A S-site vacancy (V_S) in zinc blende CdS (F-43m) was studied in DD-RSH-CAM, where its transition level above valence band (+2/0) equals 1.82 eV and its transition level below conduction band (+2/0) equals 0.86 eV.

The (001) surface of CoAsS (Pmn21) (As termination above Co and, on the other side, S termination above Co) was studied in r2SCAN meta-GGA, where its mean surface energy equals 1.48 J/m² and its mean tensile surface stress averaged over directions equals 0.4 N/m.